DFT results

r2SCAN+rVV10 run on Ga in place of Al at the 180° domain wall on (10-10) in wurtzite AlN, the zigzag inversion boundary IDB*, charge 0, one defect per 185 Å² of wall (remark: not checked against measurements) finished: domain-wall binding energy of the defect (positive = bound) = 0.001 eV, magnitude of ΔE between the domains on either side of the wall = 0.000 eV
HSE06 (partly with r2SCAN force constants) + T-matrix and Boltzmann transport run on β-Ga2O3 (C2/m), vacancy on the O sublattice, 3-coordinated O site shared by two Ga octahedra, 1×10²⁰ uncharged defects per cm³, orientational average (remark: the same calculation in r2SCAN missed its lab check; probably a little high, from the phonon mesh; a lower structure may have been missed; this charge state may not be the stable one) finished: lattice thermal conductivity reduction at 300 K = 17 %, 300 K thermal resistivity rise due to defects = 12 m K/kW
optB88-vdW//rev-vdW-DF2 run on dissociation of adsorbed Al(CH3)2 into adsorbed Al(CH3) and CH3 on the Al-terminated Al3Ti(110) surface (remark: this method puts whole depositions too far uphill) finished: energy of reaction with all species adsorbed separately = 0.07 eV
PBEsol ΔSCF on r2SCAN+rVV10 geometries run on pristine Ru(0001), N atom (bonded to 3 C, and to Ru of the surface; one of 2 alike) of intact adsorbed 1,3-dimethylimidazol-2-ylidene, adsorbed at a surface density of 0.99 × 10¹⁴ per cm² (remark: its lab check passed, but had no case like this) finished: Fermi-referenced N 1s XPS binding energy calibrated to a single measured peak = 400.36 eV
transition-state theory on optB88-vdW//r2SCAN+rVV10 run on clean TiN(100) surface, reaction MoOCl4 → MoOCl3* + Cl* at a full inhibitor layer of butanethiol (bound by BuSH → C4H9S* + ½ H2; 5.6 per nm²), less one molecule per cell,, in-plane cell area 1.78 nm², pressure of the gas 10 Pa (remark: not checked against measurements; from a constrained structure, not a true saddle; other bonds change too; the adsorbed precursor is ionized, so this holds only at about one per cell; the inhibitors move aside, over an unknown barrier; the product can fall back, so it assumes a further step that takes 1 s; the reference layer relaxed to a lower form; the top may be a constrained point on the way into the layer; with estimated vibrations) finished: log10(r_net / s⁻¹) per site at 250 °C, competing reactions neglected = 1.2, log10(r_net / s⁻¹) per site at 400 °C, competing reactions neglected = -2.2, log10(r_net / s⁻¹) per site at 550 °C, competing reactions neglected = -4.5
optB86b-vdW run on AbA-BcB-stacked parallel H-MoTe2 bilayer, +2% equibiaxial strain, bottom-up stacking notation, uppercase anions (remark: not checked against measurements; sensitive to the choice of valence shells) finished: interlayer distance between facing atomic planes = 3.389 Å
HSE06 run on diamond-cubic Ge (Fd-3m), copper substitutional, total spin moment of 2 μB in the -1 charge state and 1 μB in the -2 charge state (remark: the spin is unsure) finished: mass-weighted structural difference ΔQ = (Σ m_i ΔR_i²)^½ between charge states -1 and -2 = 2.12 amu^½ Å, largest atom displacement on changing charge state, -1/-2 = 0.08 Å
LAK on r2SCAN geometries run on amorphous InGaZnO4 with a low mass density of 5.53 g cm⁻³, Zn atom (neighbours O at 1.87, 1.95 and 2.19 Å; H at 1.69 Å; nearest metal Ga at 2.91 Å; 1.69 Å from the defect) at an O vacancy holding one H (charge -1; as H on metal; the missing O was bonded to 1 Ga and 3 Zn; nearest metals Zn at 2.0 Å, Ga at 2.2 Å, Zn at 2.5 Å, Zn at 2.5 Å and Zn at 2.7 Å) (remark: such values missed their lab check; a learned potential made the glass; it may ionize in a larger cell; metals trap two of the electrons, and in HSE06 such forms are almost never as stable as charge +1) finished: ⁶⁷Zn quadrupolar coupling constant C_Q = 23.5 MHz, η_Q = 0.59